1. monoclinic Ag1 Ge1 Sn2 Te4 in #10: r²SCAN+rVV10 reflectance at 450 nm 64 %, reflectance at 550 nm 61 %, reflectance at 633 nm 62 %, reflectance at 650 nm 63 %
2. tetragonal Au1 Cu1 Pd2 in #123: DFT (r2SCAN) reflectance at 450 nm 53 %, reflectance at 550 nm 59 %, reflectance at 633 nm 64 %, reflectance at 650 nm 65 %
3. monoclinic Hf1 Pd3 Sc1 in #12: DFT (r2SCAN) reflectance at 450 nm 39 %, reflectance at 550 nm 40 %, reflectance at 633 nm 45 %, reflectance at 650 nm 47 %
4. rhombohedral N1 Sc2 Te1 in #166: DFT (r2SCAN) reflectance at 450 nm 35 %, reflectance at 550 nm 35 %, reflectance at 633 nm 33 %, reflectance at 650 nm 33 %
5. monoclinic Al3 Sc1 Si2 Y1 in #8: DFT (r2SCAN) reflectance at 450 nm 58 %, reflectance at 550 nm 56 %, reflectance at 633 nm 57 %, reflectance at 650 nm 57 %
6. cubic Ca6 F1 Ga2 N1 in #225: DFT (r2SCAN) reflectance at 450 nm 41 %, reflectance at 550 nm 28 %, reflectance at 633 nm 29 %, reflectance at 650 nm 29 %
7. orthorhombic B1 Pd8 Sn2 in #71: DFT (r2SCAN) reflectance at 450 nm 52 %, reflectance at 550 nm 56 %, reflectance at 633 nm 58 %, reflectance at 650 nm 59 %
8. cubic Ir1 Mg3 Sr1 in #221: DFT (r2SCAN) reflectance at 450 nm 49 %, reflectance at 550 nm 40 %, reflectance at 633 nm 37 %, reflectance at 650 nm 35 %
9. rhombohedral Ag4 Se5 Sn2 in #166: r²SCAN+rVV10 reflectance at 450 nm 45 %, reflectance at 550 nm 44 %, reflectance at 633 nm 36 %, reflectance at 650 nm 36 %
10. tetragonal As4 Ca1 Pd3 Sr2 in #115: DFT (r2SCAN) reflectance at 450 nm 28 %, reflectance at 550 nm 30 %, reflectance at 633 nm 39 %, reflectance at 650 nm 40 %
11. BaNiGe in P213: DFT (r2SCAN) reflectance at 450 nm 45 %, reflectance at 550 nm 54 %, reflectance at 633 nm 55 %, reflectance at 650 nm 53 %
12. orthorhombic Ba1 In1 Mg4 in #63: DFT (r2SCAN) reflectance at 450 nm 65 %, reflectance at 550 nm 64 %, reflectance at 633 nm 60 %, reflectance at 650 nm 60 %